DFT results

formula	space group	case	functional	remark	lattice thermal conductivity at room temperature for a defect concentration of 1 × 10¹⁷ cm⁻³ [W m-1 K-1]	300 K lattice thermal conductivity at a defect density of 1E18 cm-3 [W m-1 K-1]	κ_ph (T = 300 K, n_def = 1 × 10¹⁹ cm⁻³) [W m-1 K-1]	κ_latt(300 K) at a defect concentration of 1×10²⁰ cm⁻³ [W m-1 K-1]	lattice thermal conductivity κ_L (300 K, 1e21 defects/cm³) [W m-1 K-1]
zinc-blende AlAs	-	substitutional hydrogen on the arsenic site (H(As)), +2 charge state, H displaced from the lattice site on relaxation, without phonon–carrier scattering	r2SCAN + T-matrix and Boltzmann transport	this method missed its lab check on dopants that give free carriers; the defect's scattering is probably a little low	99.9	94.5	66.2	25.9	8.40
diamond cubic Si	Fd-3m, cubic	argon at an interstitial site (Ar(i)), neutral charge state	r2SCAN + T-matrix and Boltzmann transport	this method missed its lab check	165	162	143	86.5	35.5